Relaxed structures from a DFT study of the gas-phase ligand exchange YCl3 + AlI3 → YCl2I + AlClI2

They can include metastable forms and fragments. Learned potentials proposed many of the starting structures.

The products' complex (1 Al, 3 Cl, 3 I and 1 Y atoms, singlet), relaxed in ωB97X-D3(BJ):
8
pbc="F F F"
Y 0.838 -1.197 0.104
Cl -1.88 -0.698 -0.521
Cl 0.42 -3.478 -0.605
Cl -0.105 0.741 1.792
Al -1.095 1.275 -0.095
I 3.396 -1.088 1.142
I -2.498 3.241 -0.143
I 0.922 1.203 -1.673

An intermediate (1 Al, 3 Cl, 3 I and 1 Y atoms, singlet), relaxed in ωB97X-D3(BJ):
8
pbc="F F F"
Y 0.474 -0.251 -1.411
Cl 1.61 0.724 1.004
Cl 2.673 0.108 -2.388
Cl -0.984 -1.132 -3.141
Al -0.43 0.314 1.603
I -1.177 0.721 3.869
I -1.6 1.602 -0.27
I -0.566 -2.086 0.733
